Li7Cu [Cmmm], on the lattice of Ag7Cu / HISS / calculated band gap Eg: 0.00 eV
C7H4NiO2S7 [C2/c], at 2 GPa / HSE06+D3(BJ) / calculated band gap Eg: 0.80 eV
Bi₂Al₂Se₅ [P3̄m1, No. 164] / r2SCAN / calculated band gap Eg: 0.00 eV
HgPbSe₂ [P3̄m1, No. 164] / WC / calculated band gap Eg: 0.00 eV